Simulation summary

rhombohedral Sr6CdHfB6O18 (space group R-3) was studied in r2SCAN, where its a-axis lattice thermal conductivity at room temperature (r2SCAN, phonon BTE) equals 1.48 W m-1 K-1, its r2SCAN lattice thermal conductivity κ_L in the b direction at room temperature from the phonon Boltzmann equation equals 1.48 W m-1 K-1, its κ_L,c(300 K) from DFT (r2SCAN) + phonon BTE equals 1.79 W m-1 K-1, its phonon mean free path at which the normalized cumulative κ_L reaches 0.5 (BTE with r2SCAN, T = 300 K) equals 18.4 nm, its κ_L (avg., isotopically pure, 300 K, r2SCAN-BTE) equals 1.59 W m-1 K-1 and its 4ph scattering rate Γ_4ph normalised by the total rate for heat-carrying modes at room temperature (BTE with r2SCAN force constants) equals 8.9 %. Within r2SCAN+rVV10, monoclinic HgCu2GeTe3S (space group Cm) (remark: without scattering by electrons) is found to have an a-axis lattice thermal conductivity at room temperature (r2SCAN, phonon BTE) of 1.93 W m-1 K-1, a r2SCAN lattice thermal conductivity κ_L in the b direction at room temperature from the phonon Boltzmann equation of 1.86 W m-1 K-1, a κ_L,c(300 K) from DFT (r2SCAN) + phonon BTE of 1.70 W m-1 K-1, a κ_L (avg., isotopically pure, 300 K, r2SCAN-BTE) of 1.80 W m-1 K-1 and a lattice contribution to the thermal conductivity at room temperature, maximized over direction (Boltzmann equation, r2SCAN functional) of 1.93 W m-1 K-1. Within r2SCAN, monoclinic barium gallium oxide Ba6Ga2O (space group P2_1/c) (remark: without scattering by electrons or spins; metallic, and in good metals electrons carry most of the heat; the lattice part leaves out scattering by electrons, so may be too high) is found to have an a-axis lattice thermal conductivity at room temperature (r2SCAN, phonon BTE) of 0.76 W m-1 K-1, a r2SCAN lattice thermal conductivity κ_L in the b direction at room temperature from the phonon Boltzmann equation of 0.62 W m-1 K-1, a κ_L,c(300 K) from DFT (r2SCAN) + phonon BTE of 0.70 W m-1 K-1, a κ_L (avg., isotopically pure, 300 K, r2SCAN-BTE) of 0.70 W m-1 K-1 and a lattice contribution to the thermal conductivity at room temperature, maximized over direction (Boltzmann equation, r2SCAN functional) of 0.77 W m-1 K-1. monoclinic calcium gallium oxide Ca8Ga8O19 (space group Cm) was studied in r2SCAN, where its a-axis lattice thermal conductivity at room temperature (r2SCAN, phonon BTE) equals 2.43 W m-1 K-1, its r2SCAN lattice thermal conductivity κ_L in the b direction at room temperature from the phonon Boltzmann equation equals 2.13 W m-1 K-1, its κ_L,c(300 K) from DFT (r2SCAN) + phonon BTE equals 2.46 W m-1 K-1, its phonon mean free path at which the normalized cumulative κ_L reaches 0.5 (BTE with r2SCAN, T = 300 K) equals 22.1 nm, its κ_L (avg., isotopically pure, 300 K, r2SCAN-BTE) equals 2.35 W m-1 K-1 and its 4ph scattering rate Γ_4ph normalised by the total rate for heat-carrying modes at room temperature (BTE with r2SCAN force constants) equals 15.5 %. Within r2SCAN+rVV10, AgZn2GaSe4 (space group I-42m) is found to have an a-axis lattice thermal conductivity at room temperature (r2SCAN, phonon BTE) of 3.14 W m-1 K-1, a r2SCAN lattice thermal conductivity κ_L in the b direction at room temperature from the phonon Boltzmann equation of 3.14 W m-1 K-1, a κ_L,c(300 K) from DFT (r2SCAN) + phonon BTE of 2.86 W m-1 K-1, a phonon mean free path at which the normalized cumulative κ_L reaches 0.5 (BTE with r2SCAN, T = 300 K) of 58.9 nm, a κ_L (avg., isotopically pure, 300 K, r2SCAN-BTE) of 3.08 W m-1 K-1 and a 4ph scattering rate Γ_4ph normalised by the total rate for heat-carrying modes at room temperature (BTE with r2SCAN force constants) of 21.1 %. Within r2SCAN, cubic scandium aluminum oxide Sc3Al5O12 (space group Ia-3d) is found to have an a-axis lattice thermal conductivity at room temperature (r2SCAN, phonon BTE) of 5.16 W m-1 K-1, a r2SCAN lattice thermal conductivity κ_L in the b direction at room temperature from the phonon Boltzmann equation of 5.16 W m-1 K-1, a κ_L,c(300 K) from DFT (r2SCAN) + phonon BTE of 5.16 W m-1 K-1, a phonon mean free path at which the normalized cumulative κ_L reaches 0.5 (BTE with r2SCAN, T = 300 K) of 37.5 nm, a κ_L (avg., isotopically pure, 300 K, r2SCAN-BTE) of 5.53 W m-1 K-1 and a 4ph scattering rate Γ_4ph normalised by the total rate for heat-carrying modes at room temperature (BTE with r2SCAN force constants) of 4.3 %. triclinic cerium hafnium oxide CeHf7O16 (space group P1) was studied in r2SCAN, where its a-axis lattice thermal conductivity at room temperature (r2SCAN, phonon BTE) equals 6.14 W m-1 K-1, its r2SCAN lattice thermal conductivity κ_L in the b direction at room temperature from the phonon Boltzmann equation equals 6.20 W m-1 K-1, its κ_L,c(300 K) from DFT (r2SCAN) + phonon BTE equals 5.89 W m-1 K-1, its phonon mean free path at which the normalized cumulative κ_L reaches 0.5 (BTE with r2SCAN, T = 300 K) equals 54.4 nm, its κ_L (avg., isotopically pure, 300 K, r2SCAN-BTE) equals 5.91 W m-1 K-1 and its 4ph scattering rate Γ_4ph normalised by the total rate for heat-carrying modes at room temperature (BTE with r2SCAN force constants) equals 3.7 %. Within r2SCAN, trigonal magnesium cadmium oxide MgCd7O8 (space group P3m1) is found to have an a-axis lattice thermal conductivity at room temperature (r2SCAN, phonon BTE) of 5.65 W m-1 K-1, a r2SCAN lattice thermal conductivity κ_L in the b direction at room temperature from the phonon Boltzmann equation of 5.65 W m-1 K-1, a κ_L,c(300 K) from DFT (r2SCAN) + phonon BTE of 7.75 W m-1 K-1, a phonon mean free path at which the normalized cumulative κ_L reaches 0.5 (BTE with r2SCAN, T = 300 K) of 32.2 nm, a κ_L (avg., isotopically pure, 300 K, r2SCAN-BTE) of 6.52 W m-1 K-1 and a 4ph scattering rate Γ_4ph normalised by the total rate for heat-carrying modes at room temperature (BTE with r2SCAN force constants) of 18.2 %.